Calculated properties

At the r²SCAN+rVV10 level, the (01-18) surface of CuPt-ordered Ga2SbAs (R3m) shows a γ$_{surf}$ of 0.72 J/m².

According to DFT (r2SCAN), the (210) surface of Ba$_{2}$MgTeS$_{2}$ (Pnma) has a γ$_{surf}$ of 0.47 J/m².

At the r²SCAN+U level, the (01-15) surface of Ni2FeOsO6 (R3) (remark: may be polar) shows a γ$_{surf}$ of 1.55 J/m².

At the r²SCAN+rVV10 level, the (010) surface of TlCd$_{5}$O(OH)$_{6}$F$_{5}$ (Pm) shows a γ$_{surf}$ of 0.91 J/m².

At the DFT-PBEsol level, the (0001) surface of Co$_{2}$Ni$_{6}$Cu$_{2}$H$_{5}$ (cobalt nickel copper hydride) (P-3m1) shows a γ$_{surf}$ of 1.45 J/m².

At the r²SCAN+U level, the (21-31) surface of La$_{3}$MoO$_{6}$ (lanthanum molybdenum oxide) (R-3) shows a γ$_{surf}$ of 1.00 J/m².

At the r²SCAN+rVV10 level, the (10-10) surface of B$_{6}$Sb (R-3m) shows a γ$_{surf}$ of 2.36 J/m².

At the DFT (r2SCAN) level, the (001) surface of Y$_{2}$Cr$_{2}$C$_{3}$ (yttrium chromium carbide) (C2/m) shows a γ$_{surf}$ of 1.53 J/m².